Simulation summary

crystal, space group, system, functional, result
hexagonal copper mercury phosphide (CuHg4P3), P-6m2, at 1 GPa, revTPSS, DOS within ~0.2 eV of EF 0.347 states/eV per atom
orthorhombic In2AsSb, Pmm2, -, WC, DOS within ~0.2 eV of EF 0.397 states/eV per atom
orthorhombic Ti-W compound TiW, Cmmm, +1.6% biaxial strain in the (010) plane, PBE+SOC, DOS within ~0.2 eV of EF 1.434 states/eV per atom; average Fermi velocity 3.679 10⁵ m/s
cubic Ca-Pd compound CaPd, Pm-3m, on the lattice of CaHg, GGA-PBEsol, DOS within ~0.2 eV of EF 0.419 states/eV per atom; free-carrier plasma energy averaged over all directions 4.462 eV; orientationally averaged ρλ figure of merit 18.12 10⁻¹⁶ Ω m²
rhombohedral Zn-Al compound ZnAl4, R-3m, -, PBE+D3(BJ), DOS within ~0.2 eV of EF 0.377 states/eV per atom
tetragonal Fe-Co-Ni compound Fe2Co3Ni3, P-4m2, -, RPBE, DOS within ~0.2 eV of EF 0.760 states/eV per atom; spin polarisation of the electronic states near the Fermi level -58.28 %; largest local magnetic moment (spin contribution) 2.777 μ_B
hexagonal Na6CSe, P-6m2, -, GGA-PBEsol, DOS within ~0.2 eV of EF 0.219 states/eV per atom
orthorhombic TiNbSiGe, Pmm2, +2% biaxial strain in the (001) plane, r²SCAN, DOS within ~0.2 eV of EF 0.511 states/eV per atom; E_strained − E_unstrained 12.28 meV per atom; average of the two in-plane principal stresses (tension taken as positive) 5.978 GPa